Calculated properties

We ran r2SCAN+rVV10 on a neutral Se atom on Ge's site in (110) face of germanium capped with chlorine atoms (A = 1.36 nm² per surface cell) (remark: this method missed its lab check; includes a rearrangement of the surface; includes the strain of a crowded layer) and found that its segregation energy from the sixth atomic layer to the third atomic layer (negative if favourable) is -0.29 eV.